Calculations on a Zn_{Al} center in Al₂CuZr (P4/mmm, No. 123) (1 in 16) with PBEsol yield a density of electronic states g(E) within roughly 0.4 eV on either side of the Fermi level of 0.433 states/eV per atom.

Calculations on a Lu_{Yb} center in HgYb (Pm3̄m, No. 221) (1 in 16) with HSE12s (remark: doubtful) yield a density of electronic states g(E) within roughly 0.4 eV on either side of the Fermi level of 0.448 states/eV per atom.

With PBEsol, we obtain for Ga₉ScY₂ (P4/mmm, No. 123) a density of electronic states g(E) within roughly 0.4 eV on either side of the Fermi level of 0.370 states/eV per atom.

With TM, we obtain for Ni₄HfP₂ (P4₂/mnm, No. 136) a density of electronic states g(E) within roughly 0.4 eV on either side of the Fermi level of 0.678 states/eV per atom.

With PBEsol, we obtain for a vanadium-on-titanium substitution (3-fold site) in AlCoTi₂ (Cm, No. 8) (1 in 18) a density of electronic states g(E) within roughly 0.4 eV on either side of the Fermi level of 1.038 states/eV per atom and a spin polarization ratio near the Fermi energy of -0.92 %.

Calculations on a S_{B} center (3-fold site) in Ta₃B₄ (Immm, No. 71) (1 in 20) with r2SCAN yield a density of electronic states g(E) within roughly 0.4 eV on either side of the Fermi level of 0.292 states/eV per atom.

Calculations on Zn₂AgLa (Pnma, No. 62) with r²SCAN+SOC yield a density of electronic states g(E) within roughly 0.4 eV on either side of the Fermi level of 0.666 states/eV per atom.

With PBEsol+SOC, we obtain for Sn₂Ru (I4/mcm, No. 140) a density of electronic states g(E) within roughly 0.4 eV on either side of the Fermi level of 0.686 states/eV per atom.